[r2SCAN+rVV10] AgCuHgGeTe4 (I-4): density ρ = 6.64 g/cm^3, E_compound − E_competing phases = 8 meV atom⁻¹, cohesion energy = 2.87 eV atom⁻¹, total DOS at the Fermi energy = 0.03 per eV per atom
[DFT-r2SCAN] orthorhombic KGeTaO₅ (Pna2₁): density ρ = 5.00 g/cm^3, E_compound − E_competing phases = -7 meV atom⁻¹, cohesion energy = 5.88 eV atom⁻¹